RPBE on rescaled rev-vdW-DF2 geometries predicts that subsurface interstitial C under the TiN(100) surface (1.4 C atoms/nm², most stable site up to 2.15 Å deep) (remark: the same calculation in rev-vdW-DF2 missed its lab check on pure metals; a host atom moved far off its site) has an E_abs(C) relative to gas-phase CH4 minus 2 H2 (negative = energetically favorable) of 2.82 eV.